{"compound": "CuAu-type copper indium diselenide", "system": "(001) biaxial strain, ε = -1.5%", "method": "PET-OMAD-S+D3(BJ) (machine-learned potential)", "strain energy [meV per atom]": 1.819, "mean in-plane normal stress in the tension-positive convention [GPa]": -0.826}
{"compound": "Ge3O2Se4", "space_group": "P1", "method": "GW (G0W0@r²SCAN)", "computed energy band gap [eV]": 2.64}